Formula  Symmetry  Case  Functional  Maximum power factor per unit relaxation time (PF/τ) at 300 K [×10¹⁰ W/(m K² s)]  Maximum power factor per unit relaxation time (PF/τ) at 600 K [×10¹⁰ W/(m K² s)]  Maximum power factor per unit relaxation time (PF/τ) at 900 K [×10¹⁰ W/(m K² s)]
Li2ZnCl4  Fd-3m  holes  HSE06 + SOC  23  39  47